{"compound": "Zn3SiSe2F6", "space_group": "P-3m1", "method": "DFT-LDA", "remark": "doubtful: it includes the strain energy of another functional's geometry", "enthalpy of formation [eV/atom]": -2.03}
{"compound": "CdMoF6", "space_group": "P63/mmc, no. 194", "method": "WC", "remark": "doubtful: it includes the strain energy of another functional's geometry", "enthalpy of formation [eV/atom]": -2.09}
{"compound": "Au2Ag3", "space_group": "R-3m, no. 166", "method": "SCAN", "remark": "doubtful: it includes the strain energy of another functional's geometry", "enthalpy of formation [eV/atom]": -0.06}
{"compound": "Rb4In4As3P", "space_group": "P1, no. 1", "method": "r2SCAN meta-GGA", "enthalpy of formation [eV/atom]": -0.56}
{"compound": "PdPt2CoGe2", "space_group": "P-6m2, no. 187", "method": "DFT-LDA", "enthalpy of formation [eV/atom]": -0.25}
{"compound": "ordered PbSe0.8Te0.2", "space_group": "R3m, no. 160", "method": "GGA-PBEsol", "enthalpy of formation [eV/atom]": -0.35}
{"compound": "Ni7Ge2Si2", "space_group": "P3m1, no. 156", "method": "WC", "remark": "doubtful: it includes the strain energy of another functional's geometry", "enthalpy of formation [eV/atom]": -0.37}
{"compound": "Zn3GeO", "space_group": "Pm-3m, no. 221", "method": "DFT-LDA", "enthalpy of formation [eV/atom]": -0.20}
{"compound": "AuCd2SnBi", "space_group": "P3m1, no. 156", "method": "r2SCAN+rVV10", "enthalpy of formation [eV/atom]": 0.04}
{"compound": "Ni3RhPt4", "space_group": "I4/mmm, no. 139", "method": "SevenNet-l3i5 (machine-learned potential)", "enthalpy of formation [eV/atom]": -0.06}
{"compound": "MnRhPdGa", "space_group": "F-43m, no. 216", "method": "GGA-PBEsol", "enthalpy of formation [eV/atom]": -0.45}
{"compound": "ZrW2MoC4", "space_group": "C2/m, no. 12", "method": "DFT-LDA", "remark": "doubtful: it includes the strain energy of another functional's geometry", "enthalpy of formation [eV/atom]": -0.17}
{"compound": "CuInSe2", "space_group": "R-3m", "experimental value": "CuInSe2 (I-42d): formation enthalpy -0.52 eV/atom", "method": "mBEEF", "enthalpy of formation [eV/atom]": -0.23}
{"compound": "Ni3Cu", "space_group": "Pmmn, no. 59", "method": "DFT-LDA", "remark": "doubtful: it includes the strain energy of another functional's geometry", "enthalpy of formation [eV/atom]": 0.08}
{"compound": "BaZn2P2", "space_group": "P-3m1, no. 164", "method": "r2SCAN meta-GGA", "enthalpy of formation [eV/atom]": -0.79}
{"compound": "Zr5Cu2Zn", "space_group": "I4/mmm", "method": "r2SCAN meta-GGA", "enthalpy of formation [eV/atom]": -0.10}
{"compound": "AgPd7Al8", "space_group": "Cm, no. 8", "method": "PET-OMat-S (machine-learned potential)", "enthalpy of formation [eV/atom]": -0.65}
{"compound": "LaRu2GeSi", "space_group": "I4mm, no. 107", "method": "DFT-LDA", "remark": "doubtful: it includes the strain energy of another functional's geometry", "enthalpy of formation [eV/atom]": -0.79}
{"compound": "TiMo8", "space_group": "I4/mmm, no. 139", "method": "PET-OMat-S (machine-learned potential)", "enthalpy of formation [eV/atom]": -0.08}
{"compound": "Co6VSi4", "space_group": "P-6m2, no. 187", "method": "PET-OMat-S (machine-learned potential)", "enthalpy of formation [eV/atom]": -0.43}
{"compound": "MgHfN2", "space_group": "P3m1, no. 156", "method": "vdW-DF-C09", "enthalpy of formation [eV/atom]": -1.75}
{"compound": "MgLaNi2Sb2", "space_group": "P-3m1, no. 164", "method": "HSE06 hybrid DFT", "remark": "doubtful: it includes the strain energy of another functional's geometry", "enthalpy of formation [eV/atom]": -0.79}
{"compound": "BaIn2O4", "space_group": "I4/mmm", "method": "rev-vdW-DF2", "enthalpy of formation [eV/atom]": -1.96}
{"compound": "wurtzite MgS", "experimental value": "MgS (Fm-3m): formation enthalpy -347 kJ/mol (298 K)", "method": "MS1", "enthalpy of formation [eV/atom]": -1.58}
{"compound": "CdPbAs2", "space_group": "Ama2", "method": "GGA-PBEsol", "enthalpy of formation [eV/atom]": 0.09}
{"compound": "WRu8", "space_group": "I4/mmm, no. 139", "method": "GGA-PBEsol", "enthalpy of formation [eV/atom]": 0.09}
{"compound": "CsRbCd2SbAs", "space_group": "P1, no. 1", "method": "HSE06 hybrid DFT", "enthalpy of formation [eV/atom]": -0.47}
{"compound": "K2NiF4-type Ca2GeO4", "space_group": "I4/mmm, no. 139", "method": "HSE06 hybrid DFT", "enthalpy of formation [eV/atom]": -2.57}
{"compound": "MgHg2Pb2Se5", "space_group": "I-4m2, no. 119", "method": "r2SCAN meta-GGA", "enthalpy of formation [eV/atom]": -0.54}
{"compound": "RuCu5Al", "space_group": "R3m, no. 160", "method": "DFT-LDA", "remark": "doubtful: it includes the strain energy of another functional's geometry", "enthalpy of formation [eV/atom]": 0.09}
{"compound": "ordered Mg0.4Hg0.6Se", "space_group": "I-4m2, no. 119", "method": "r2SCAN meta-GGA", "enthalpy of formation [eV/atom]": -0.72}
{"compound": "YPtAlGe", "space_group": "Cmcm, no. 63", "method": "GGA-PBEsol", "enthalpy of formation [eV/atom]": -1.00}